First-principles data

Crystal  Case  Method  Remark  Result
hydroxylated monoclinic HfO2(-111), with 2.3 terminal OH and 2.3 bridging OH per nm²  reaction O-H* + MoO2Cl2 → O-MoO2Cl* + HCl at a full inhibitor layer of (dimethylamino)trimethylsilane (bound by SiMe3(NMe2) + H* → SiC3H9* + C2H7N; 3.1 per nm²), less one molecule per cell,, 1.31 nm² cell  r2SCAN+rVV10  not checked against measurements; the reference layer relaxed to a lower form  reaction energy (from the separated reactants to the adsorbed products) -1.19 eV; reaction energy (from the separated reactants to the separated products) -0.93 eV
product state of O-H* + Mo(PhEt)2 → O-Mo(PhEt)(PhEt·H)* on a-SiO2 at 4.1 OH nm⁻²  reaction Mo(PhEt)(PhEt·H)* + H2 → MoH(PhEt)(PhEt·H)* + H* (with that H on an atom that held the fragment, and then MoC16H22 leaves to the gas), 1.45 nm² cell, gas at 10 Pa  transition-state theory on r2SCAN+rVV10  not checked against measurements; a lower path may exist; an approximate top, which may be no true saddle; one patch of a glass that a learned potential made; the precursor's own reaction is doubtful; the saddle covers only part of the step; the slab has a lower form  Arrhenius activation energy of the reaction from the adsorbed state (250 °C) 0.98 eV; log10 of the prefactor of the reaction from the adsorbed state in s⁻¹ (250 °C) 11.1; log10 of the rate constant of the reaction from the adsorbed state in s⁻¹ (250 °C) 1.7; log10 of the reverse rate constant in s⁻¹ (250 °C) 4.3; log10 of the reaction probability per collision (250 °C) -11.3
β-Si3N4(0001) with 6.0 Si-H and 6.0 NH per nm²  reaction N-H* + Ru(tmm)(CO)3 → N-Ru(CO)3(tmm·H)* (Ru(tmm)(CO)3 = tricarbonyl(trimethylenemethane)ruthenium), 1.50 nm² cell, gas at 10 Pa  transition-state theory on r2SCAN+rVV10  this method missed its lab check on sticking probabilities; with estimated vibrations  log10 of the prefactor of the reaction from the adsorbed state in s⁻¹ (250 °C) 11.3; log10 of the rate constant of the reaction from the adsorbed state in s⁻¹ (250 °C) -16.4
bare Cu(111)  HfCl4 adsorbed on a full inhibitor layer of diethyl disulfide (bound by Et2S2 → 2 C2H5S*; 2.7 per nm²), 1.48 nm² cell  rev-vdW-DF2//r2SCAN+rVV10  not checked against measurements  molecular adsorption energy (negative if bound) -0.40 eV
H-terminated Ru(0001) with one H atom in every fcc hollow  reaction Hf(NMe2)4 → Hf(NMe2)3* + NMe2* (Hf(NMe2)4 = tetrakis(dimethylamido)hafnium), 1.01 nm² cell  rev-vdW-DF2//r2SCAN+rVV10  r2SCAN+rVV10 missed its lab check on barriers; from a constrained structure, not a true saddle  activation barrier (from the adsorbed state) 0.73 eV; transition-state energy (relative to the separated reactants) -0.19 eV
W(110) with a (2×1) array of threefold-coordinated O adatoms at a coverage of 0.5 ML  reaction MoCl5 → MoCl4* + Cl* at a full inhibitor layer of (dimethylamino)trimethylsilane (bound by SiMe3(NMe2) → SiC3H9* + C2H6N*; 1.2 per nm²), less one molecule per cell,, 1.70 nm² cell, gas at 10 Pa  transition-state theory on optB88-vdW//r2SCAN+rVV10  not checked against measurements; from a constrained structure, not a true saddle; with estimated vibrations  log10 of the rate constant of the reaction from the adsorbed state in s⁻¹ (400 °C) 8.8
TiN (100), bare  reaction [C6H6N]* + Mo(PhEt)2 → [C6H6N]Mo(PhEt)* + PhEt (Mo(PhEt)2 = bis(ethylbenzene)molybdenum) at a full inhibitor layer of aniline (bound by aniline → C6H6N* + ½ H2; 4.5 per nm²), less one molecule per cell,, 1.78 nm² cell, gas at 10 Pa  transition-state theory on optB88-vdW//r2SCAN+rVV10  not checked against measurements; a higher saddle may lie on the way; a structure isn't fully relaxed; no saddle was found; the products lie above the transition state; with estimated vibrations  log10 of the net rate per site in s⁻¹, ignoring competing reactions (150 °C) -8.8; log10 of the net rate per site in s⁻¹, ignoring competing reactions (350 °C) -4.7
Si(100)-(2×1) with two H per dimer, one on each dimer atom  reaction Si-H* + MoO2Cl2 → Si-MoO2Cl* + HCl (with one of its O inserted into a bond of the surface), 1.18 nm² cell, gas at 10 Pa  transition-state theory on optB88-vdW//r2SCAN+rVV10  r2SCAN+rVV10 missed its lab check on sticking probabilities; a lower, reacted state exists; a spin crossing wasn't calculated; a structure isn't fully relaxed; other bonds change too; the saddle may be that of another motion; with estimated vibrations  Arrhenius activation energy of the reaction from the adsorbed state (250 °C) 1.09 eV; log10 of the rate constant of the reaction from the adsorbed state in s⁻¹ (250 °C) 2.4; log10 of the reverse rate constant in s⁻¹ (250 °C) 9.8; log10 of the reaction probability per collision (250 °C) -10.2
bare cubic TaN(100), distorted  inhibitor layer of pyridine (bound by pyridine → C5H4N* + ½ H2), 1.54 nm² cell  RPBE//r2SCAN+rVV10  r2SCAN+rVV10 missed its lab check on layers' densities and losses; its electronic state is in doubt; r2SCAN+rVV10's magnetism here may be an artefact  reaction energy per added molecule (from 0 to 0.6 per nm²) -0.92 eV
amorphous MoO3 with 4.1 OH per nm² (a model of molybdenum's native oxide), carrying the product of O-H* + Ru(C6H6)(chd) → O-Ru(C6H6)(chd·H)*  reaction Ru(C6H6)(chd·H)* + H2 → Ru(chd·H)(H2)* + C6H6, 1.46 nm² cell, gas at 10 Pa  transition-state theory on rev-vdW-DF2//r2SCAN+rVV10  not checked against measurements; a lower path may exist; from a constrained structure, not a true saddle; its electronic state is in doubt; one patch of a glass that a learned potential made; the precursor's own reaction is doubtful; with estimated vibrations  log10 of the net rate per site in s⁻¹, ignoring competing reactions (150 °C) -14.9; log10 of the net rate per site in s⁻¹, ignoring competing reactions (250 °C) -11.5; log10 of the net rate per site in s⁻¹, ignoring competing reactions (350 °C) -9.2; log10 of the net rate per site in s⁻¹, ignoring competing reactions (450 °C) -7.6
Si0.5Ge0.5(100) whose mixed Si-Ge dimers bear OH on Si and H on Ge, on alternating sides of the row  reaction Ge-H* + MoOCl4 → Ge-MoOCl3* + HCl, 1.22 nm² cell, gas at 10 Pa  transition-state theory on HSE06-D3(BJ)//r2SCAN+rVV10  r2SCAN+rVV10 missed its lab check on sticking probabilities; an electron probably moves on adsorption; one random arrangement of the alloy; with estimated vibrations  log10 of the rate constant of the reaction from the adsorbed state in s⁻¹ (250 °C) 3.4
wurtzite-structure (B4) CoO(0001) with 5.7 bridging OH per nm², standing in for the native oxide of cobalt  reaction O-H* + Hf(NMe2)4 → O-Hf(NMe2)3* + HNMe2 (Hf(NMe2)4 = tetrakis(dimethylamido)hafnium) at a full inhibitor layer of bis(dimethylamino)dimethylsilane (bound by SiMe2(NMe2)2 + H* → SiC4H12N* + C2H7N; 2.8 per nm²), 1.40 nm² cell  r2SCAN+rVV10  not checked against measurements; from a constrained structure, not a true saddle  transition-state energy (relative to the separated reactants) 4.83 eV; activation barrier (from the adsorbed state) 5.49 eV